Computed values

At the PBEsol on HSE06 geometries level, B on Si's site next to N on O's site in Si2N2O [Cmc21] (charge 0, spin 1, about C1 symmetry, nucleus: N with 1 B at 1.55 Å and 2 Si at 1.72 to 1.73 Å, 2.53 Å from the atom with the most spin) shows an isotropic ¹⁴N hfcc of 1.68 MHz, a ¹⁴N anisotropic hyperfine constant b (A∥ = a + 2b) of 2.43 MHz, a ¹⁴N NQCC of -1.73 MHz and a Voronoi spin population of the atom of 0.091 electrons.
At the DFT-r2SCAN level, the V_Ir–Cl complex in IrSi [Pnma, no. 62] (Cl coordinated by 4 Si and 1 Ir) (remark: rough, from a coarse k-mesh) shows an Ω_rel of 9.8 Å3.